Crystal; Symmetry; Functional; Volume [Å³/atom]
strontium chromium nitride SrCrN₂; No. 122; r²SCAN; 14.3